- Y2GeWO8 [I-4]: r2SCAN effective mass of electrons 2.80 m_e
- CoK6S4 [P6_3mc]: r²SCAN+rVV10 effective mass of electrons 2.10 m_e
- GaSb (gallium(III) antimonide) [R-3m]: r²SCAN+rVV10 effective mass of electrons 0.17 m_e; vs measured: GaSb (F-43m): electron mass 0.042 m_e (averaged)
- TcLaO4Br [C2/m]: r2SCAN effective mass of electrons 4.80 m_e